Simulation summary

Crystal; Space group; System; Functional; Remark; Migration energy Em within the (001) plane excluding ZPE [eV]; Energy barrier to diffusion parallel to the (001) plane with zero-point vibrational energy from r2SCAN [eV]
orthorhombic NiSi; Pnma, #62; migration of the phosphorus interstitial, host Si pushed off its site and replaced by P in the relaxed initial state; RPBE on rescaled r2SCAN geometries; "not checked against measurements; the lowest interstitial has a host atom off its site, which may take a high barrier to reach; in the undisturbed crystal it would dissolve less, bind to vacancies much more strongly and perhaps move faster; reaching this path from the most stable site may cost more"; 1.63; 1.62
trigonal W2C; P-31m, #162; migration of the nitrogen interstitial, host C pushed off its site and replaced by N in the relaxed initial state; r2SCAN+rVV10 on rescaled r2SCAN geometries; "not checked against measurements; the lowest interstitial has a host atom off its site, which may take a high barrier to reach; in the undisturbed crystal it would dissolve less, bind to vacancies more strongly and perhaps move faster; reaching this path from the most stable site may cost more"; 1.03; 1.01
trigonal Ni2Al3; P-3m1, #164; migration of the phosphorus interstitial, host Al pushed off its site and replaced by P in the relaxed initial state; PBEsol on rescaled r2SCAN geometries; not checked against measurements; 0.86; 0.84